Simulation summary

crystal  space group  method  average volume per atom [Å^3/atom]
Zr4RuRh  P4/mmm  r2SCAN+rVV10  18.9